DFT results

1. hydroxylated α-cristobalite SiO2(101) (single silanols, 4.9 OH/nm²), reaction O-H* + Ge2H6 → O-GeH3* + GeH4 (first ligand exchange; GeH3 = germyl), 1.63 nm² cell: HSE06-D3(BJ)//r2SCAN+rVV10 with a ωB97M-V cluster correction (remark: r2SCAN+rVV10 missed its lab check on barriers) forward barrier from the adsorbed state 2.03 eV, relative energy of the TS (separated reactants = 0) 1.61 eV, E(TS) − E(adsorbed products) 1.99 eV, overall energy barrier including desorption (largest rise from any state to a subsequent one) 2.03 eV
2. amorphous SiOCN network in which 11% of the atoms are hydrogen (simulation cell Si40O40N18C10H14), reaction Si-N + H2S → Si-SH + H-N of one molecule with one Si-N bond, lowest found in a search over such bonds: rev-vdW-DF2 on r2SCAN+rVV10 geometries (remark: the same calculation in r2SCAN+rVV10 missed its lab check on reaction energies; the glass is a bond-switching model) Δ_rE relative to the infinitely separated molecule and glass, negative if exoergic -0.58 eV
3. (001)-cut slab of alpha-PbO2-type SnO2 (Pbcn) with 4 cationic layers and vacuum on both sides, indexed on a 4.7 × 5.7 × 5.2 Å cell, bare: r2SCAN+rVV10 (remark: not checked against measurements; it may have no barrier to the lower form; only metastable) layer-averaged cation Bader charge (cation layer 1 from the surface, mean of top and bottom) 2.47 e, layer-averaged cation Bader charge (cation layer 2 from the surface, mean of top and bottom) 2.59 e
4. Pt substituted at the Mo position in non-crystalline MoN, mean over sites: r2SCAN meta-GGA (remark: not checked against measurements; a learned potential made the glass) energy of substitution with Pt and Mo chemical potentials taken from the bulk elements 2.43 eV
5. protonolysis reaction Ta(CH3)3ClI(g) + HI(g) → Ta(CH3)3I2(g) + HCl(g): ωB97X-D3(BJ) entropy change of the reaction at 298 K and 1 bar -12.0 J/(mol K), ΔZPE_rxn 2.1 kJ mol⁻¹
6. hexagonal Ti2AlN in No. 194, vacancy-assisted Na migration, on Al's site, paired with a vacancy of Al: r2SCAN meta-GGA m_Na at the TS 0 μ_B, defect relaxation volume in the saddle-point configuration 10.3 Å^3, shortest Na-Ti interatomic distance at the saddle point 2.82 Å, shortest Na-Al interatomic distance at the saddle point 2.95 Å
7. a-InGaZnO4 obtained at a quenching rate of 270 K ps⁻¹, O atom (bonded to 1 In, 1 Ga and 1 Zn; 3.67 Å from the defect) at interstitial H (charge +1; as a hydroxyl; nearest metals Zn at 2.3 Å, Zn at 2.5 Å, Ga at 2.7 Å, Ga at 3.0 Å and In at 3.0 Å): LAK on r2SCAN geometries (remark: such values missed their lab check; a learned potential made the glass) ¹⁷O NMR quadrupolar coupling parameter C_Q 4.93 MHz
8. zinc selenide (ZnSe), Al–vacancy complex (Al_Zn–V_Zn), in its lowest form at each charge: HSE06 hybrid DFT (remark: not checked against measurements) minimum principal component of the elastic dipole tensor, charge state -1, Fermi level at the valence band maximum (positive for expansion) -4.9 eV, elastic dipole tensor, middle principal component, q = -1, E_F at VBM, positive if the defect expands the lattice -4.8 eV, largest principal value of the elastic dipole tensor in charge state -1 with the Fermi level at the VBM (positive for lattice expansion) -4.2 eV
9. amorphous indium gallium zinc oxide with an atomic ratio of In:Ga:Zn = 2:3:1, Zn atom (bonded to 4 O at 1.89 to 2.02 Å) (the higher in coupling of 2 such), defect-free, quenched sample 6: HSE06 on r2SCAN geometries (remark: such values missed their lab check; a learned potential made the glass) electric quadrupole interaction constant C_Q(⁶⁷Zn) 21.7 MHz
10. a-InZnO (In:Zn = 2:1), In atom (bonded to 5 O; to 6 O without the defect; 2.46 Å from the defect) at an O vacancy (charge 0; the missing O was bonded to 4 In; nearest metals In at 1.7 Å, In at 2.4 Å, In at 2.5 Å, In at 2.8 Å and Zn at 3.7 Å): LAK on r2SCAN geometries (remark: such values missed their lab check, which had only other elements; a learned potential made the glass; includes a lasting rearrangement of the glass) ¹¹⁵In nuclear quadrupole coupling constant (C_Q) 282 MHz
11. magnesium oxide (MgO), Sn substituting for Mg (Sn_Mg), net spin 0 μB at charge +2 and 1 μB at charge +1: HSE06 hybrid DFT (remark: one charge is never the lowest (negative U); such values missed their lab check) reorganization energy in charge state +2, from the optimized geometry of charge state +1 1.66 eV, Huang–Rhys factor in charge state +2, starting from the geometry of charge state +1 20, effective vibrational quantum ħΩ at charge +2 along the generalized coordinate Q between charge states +2 and +1 81 meV, effective vibrational quantum ħΩ at charge +1 along the generalized coordinate Q between charge states +2 and +1 75 meV, emission FWHM at 0 K for hole capture in charge state +1 0.84 eV
12. orthorhombic titanium monosilicide (TiSi) in No. 62, Fe substituting for Si (Fe_Si): r2SCAN meta-GGA (remark: not checked against measurements) Fe impurity formation energy, referenced to bulk Fe and bulk Si 1.79 eV
13. SiOₓ glass (x = 1.5, simulated as Si44O66), reaction Si-O + NH3 → Si-NH2 + H-O of one molecule with one Si-O bond, at the bond with the lowest transition state found: r2SCAN on r2SCAN+rVV10 geometries (remark: barely checked against measurements; the glass is a bond-switching model; probably about 0.2 eV too low, to judge by coupled cluster on molecules) activation barrier ΔE‡ referenced to the molecule's most stable precursor state at the bond 1.04 eV
14. Pca2_1 HfO2 (111) slab in vacuum (6 cation layers), polar axis c, with 1 × (OH⁻ added on the positive face and H⁺ added on the negative face) per 45 Å² cell: r2SCAN+rVV10 (remark: not checked against measurements) mean cation q_Bader (cation layer 1 from the +P face) 2.65 e, mean cation q_Bader (cation layer 2 from the +P face) 2.66 e, mean cation q_Bader (cation layer 3 from the +P face) 2.67 e, mean cation q_Bader (cation layer 4 from the +P face) 2.66 e, mean cation q_Bader (cation layer 5 from the +P face) 2.67 e, mean cation q_Bader (cation layer 6 from the +P face) 2.64 e
15. pristine β-Si3N4(0001), etch step *Si + *NH2 + HBr(g) → *Si-Br + NH3(g) (HBr turning NH2 into NH3; once the site has reacted with 2 HBr), 1.50 nm² cell: transition-state theory on HSE06-D3(BJ)//r2SCAN+rVV10 (remark: not checked against measurements; the surface is metastable, as it has a lower form) log10 of the reaction rate per free site in s⁻¹ from the gas phase at 1 Torr and 600 °C 4.2, common logarithm of the rate coefficient in s⁻¹ for crossing the barrier from the adsorbed state at 25 °C 1.8, common logarithm of the rate coefficient in s⁻¹ for crossing the barrier from the adsorbed state at 250 °C 6.6, common logarithm of the rate coefficient in s⁻¹ for crossing the barrier from the adsorbed state at 600 °C 9.2
16. Pca2_1 HfO2 (010) slab in vacuum (6 cation layers), polar axis c, 2×1 cell, bare, doped with 2 Al for Hf and 1 O vacancy per 53 Å² cell, dopants in the outermost cation layer at the face with the higher vacuum level before doping: r2SCAN+rVV10 (remark: not checked against measurements) reaction energy for Al doping from corundum with monoclinic HfO2 as the by-product 0.147 eV per Al, change in the vacuum-level step ΔE_vac due to doping (high-E_vac minus low-E_vac surface, labeled before doping) -0.27 eV